Simulation summary

Cs2CoPd3F12 in P-1 | r²SCAN+U | field gradient Vzz (Cs) -3.87 ×10²¹ V/m² | field gradient's asymmetry (Cs) 0.11 | quadrupole coupling size (Cs) 0.321 MHz | highest NQR line (Cs) 0.069 MHz | field gradient Vzz (Co) -8.51 ×10²¹ V/m² | field gradient's asymmetry (Co) 0.71